Computed values

Task: estimate the unimolecular rate theory on ωB97M(2)//PBE0-D3(BJ) result for gaseous Al(N(CH3)2)2(CH3) (10 Pa in 100 Pa of N2) (remark: the same calculation in ωB97M-V missed its lab check on main-group rates).
Answer: log10 of the total one-step unimolecular decomposition rate in s⁻¹ (100 °C) -12.5, log10 of the total one-step unimolecular decomposition rate in s⁻¹ (200 °C) -7.1, log10 of the total one-step unimolecular decomposition rate in s⁻¹ (300 °C) -3.5, log10 of the total one-step unimolecular decomposition rate in s⁻¹ (400 °C) -1.1 and temperature at which the total one-step unimolecular decomposition rate reaches 0.01 s⁻¹ 360 °C

Task: estimate the unimolecular rate theory on ωB97M(2)//PBE0-D3(BJ) result for gaseous AlH(N(CH3)2)2 (10 Pa in 100 Pa of N2) (remark: the same calculation in ωB97M-V missed its lab check on main-group rates).
Answer: log10 of the total one-step unimolecular decomposition rate in s⁻¹ (100 °C) -12.6, log10 of the total one-step unimolecular decomposition rate in s⁻¹ (200 °C) -7.1, log10 of the total one-step unimolecular decomposition rate in s⁻¹ (300 °C) -3.5, log10 of the total one-step unimolecular decomposition rate in s⁻¹ (400 °C) -1.0 and temperature at which the total one-step unimolecular decomposition rate reaches 0.01 s⁻¹ 355 °C

Q: What does unimolecular rate theory on CCSD(T)//PBE0-D3(BJ) give for gaseous RhO2 (10 Pa in 100 Pa of N2) (remark: the same calculation in ωB97M-V missed its lab check on main-group rates; a large T1 diagnostic; the program warned about an electronic state)?
A: The log10 of the total one-step unimolecular decomposition rate in s⁻¹ (100 °C) is -46.4, the log10 of the total one-step unimolecular decomposition rate in s⁻¹ (200 °C) is -34.6, the log10 of the total one-step unimolecular decomposition rate in s⁻¹ (300 °C) is -27.0 and the log10 of the total one-step unimolecular decomposition rate in s⁻¹ (400 °C) is -21.6.

Task: estimate the unimolecular rate theory on ωB97M(2)//PBE0-D3(BJ) result for gaseous Al(CH3CH(CH3)O)(N(CH3)2)2 (10 Pa in 100 Pa of N2) (remark: the same calculation in ωB97M-V missed its lab check on main-group rates).
Answer: log10 of the total one-step unimolecular decomposition rate in s⁻¹ (100 °C) -8.8, log10 of the total one-step unimolecular decomposition rate in s⁻¹ (200 °C) -4.1, log10 of the total one-step unimolecular decomposition rate in s⁻¹ (300 °C) -1.0, log10 of the total one-step unimolecular decomposition rate in s⁻¹ (400 °C) 1.2 and temperature at which the total one-step unimolecular decomposition rate reaches 0.01 s⁻¹ 265 °C

Q: What does unimolecular rate theory on ωB97M-V//PBE0-D3(BJ) give for gaseous BHBr2 (10 Pa in 100 Pa of N2) (remark: this method missed its lab check on main-group rates)?
A: The log10 of the total one-step unimolecular decomposition rate in s⁻¹ (100 °C) is -35.3, the log10 of the total one-step unimolecular decomposition rate in s⁻¹ (200 °C) is -25.4, the log10 of the total one-step unimolecular decomposition rate in s⁻¹ (300 °C) is -19.0 and the log10 of the total one-step unimolecular decomposition rate in s⁻¹ (400 °C) is -14.5.

Q: What does unimolecular rate theory on ωB97M(2)//PBE0-D3(BJ) give for gaseous OCHNCO (10 Pa in 100 Pa of N2) (remark: the same calculation in ωB97M-V missed its lab check on main-group rates; faster routes may be missing)?
A: The log10 of the total one-step unimolecular decomposition rate in s⁻¹ (100 °C) is -18.1, the log10 of the total one-step unimolecular decomposition rate in s⁻¹ (200 °C) is -11.4, the log10 of the total one-step unimolecular decomposition rate in s⁻¹ (300 °C) is -7.0, the log10 of the total one-step unimolecular decomposition rate in s⁻¹ (400 °C) is -4.1 and the temperature at which the total one-step unimolecular decomposition rate reaches 0.01 s⁻¹ is 500 °C.

Task: estimate the unimolecular rate theory on PBE0-D3(BJ) result for gaseous Al(CH3CH(CH2)CH3)2(acac) (10 Pa in 100 Pa of N2, acac: acetylacetonate) (remark: the same calculation in ωB97M-V missed its lab check on main-group rates).
Answer: log10 of the total one-step unimolecular decomposition rate in s⁻¹ (100 °C) -14.2, log10 of the total one-step unimolecular decomposition rate in s⁻¹ (200 °C) -8.3, log10 of the total one-step unimolecular decomposition rate in s⁻¹ (300 °C) -4.4, log10 of the total one-step unimolecular decomposition rate in s⁻¹ (400 °C) -1.6 and temperature at which the total one-step unimolecular decomposition rate reaches 0.01 s⁻¹ 385 °C

Q: What does unimolecular rate theory on CCSD(T)//PBE0-D3(BJ) give for gaseous Al(dmap)Cl2 (10 Pa in 100 Pa of N2, dmap: 1-dimethylamino-2-propoxide) (remark: the same calculation in ωB97M-V missed its lab check on main-group rates)?
A: The log10 of the total one-step unimolecular decomposition rate in s⁻¹ (100 °C) is -23.8, the log10 of the total one-step unimolecular decomposition rate in s⁻¹ (200 °C) is -15.1, the log10 of the total one-step unimolecular decomposition rate in s⁻¹ (300 °C) is -10.0, the log10 of the total one-step unimolecular decomposition rate in s⁻¹ (400 °C) is -6.0 and the temperature at which the total one-step unimolecular decomposition rate reaches 0.01 s⁻¹ is 530 °C.